MS0 run on tetragonal Ti2WRu (P4/mmm), (110) surface, 6.5 Å film (remark: doubtful: it includes the strain energy of another functional's geometry) finished: surface energy σ = 3.0 J/m²